Compound, Space group, System, Theory, Result
trigonal AlB2P3, P3m1, "neutral Al monovacancy (site 1 of 2), 36-atom cell, from the pure elements", PBEsol, defect formation energy 0.57 eV
trigonal Fe6Ga2B, P31m, "Cd-for-Ga substitution, 1 in 6", r2SCAN, density of states within about 0.4 eV of the Fermi level 0.469 states/eV per atom; spin polarisation near the Fermi level -55.59 %; net spin moment of the cell 45.96 μB; largest spin moment on one atom 2.811 μB
monoclinic ordered Mg0.375Cd0.25Zn0.375Se, Pm, "Ga-for-Zn substitution (site 2 of 3), 1 in 6", HSE06, theoretical gap between filled and empty levels 0.000 eV
tetragonal AgCuAsO4, I-4, "neutral Li at an interstitial site, 28-atom cell", r²SCAN+D4, net spin moment of the cell 3 μB; largest spin moment on one atom 0.510 μB